Computed values

compound & space group & system & method & remark & substitutional energy [eV] \\
\hline
orthorhombic Mg$_3$MoN$_4$ & #31 & $\mathrm{Ga_{Mg}}$ (site 1 of 2), 1 of 12 replaced & SevenNet-0 (machine-learned potential) & - & 1.15 \\
hexagonal TiMoS$_2$Te$_2$ & #187 & $\mathrm{Sb_{Mo}}$, 1 of 4 replaced & MACE-MPA-0 (machine-learned potential) & doubtful: it includes the strain energy of another functional's geometry & 3.01 \\
tetragonal MnIr$_3$Al$_2$ & #123 & $\mathrm{Ga_{Al}}$, 1 of 8 replaced & MACE-MPA-0 (machine-learned potential) & - & 1.03 \\
wolframite-type MgMoO$_4$ & #13 & $\mathrm{Ta_{Mo}}$, 1 of 4 replaced & r2SCAN & - & -0.77 \\